[r²SCAN] Mg-Ga-Sn compound Mg₃Ga₃Sn in P6₃/m, no. 176: width of the hyperbolic frequency range = 0.00 eV, mean imaginary dielectric constant ε₂ due to interband transitions at wavelengths of 800 to 2500 nm = 95
[r²SCAN+rVV10] C₁₂H₁₂N₂O₃ in P1̄, no. 2: electron DOS effective mass = 12 mₑ, effective density of states in the conduction band at 300 K = 1.1e+21 cm^-3, ΔE to next CB = 0.08 eV, effective mass of holes = 10 mₑ, DOS effective mass m*_DOS (holes) = 8.5 mₑ, effective density of states in the valence band at 300 K = 6.3e+20 cm^-3
[r²SCAN+U] Cs₄CaMn₃F₁₂ (cesium calcium manganese fluoride) in Im3̄m, no. 229: maximum local spin magnetic moment μ_spin within a sphere = 4.26 Bohr magnetons
[r²SCAN+U] LaNiTeO₆ in C2, no. 5: B_0 = 141 GPa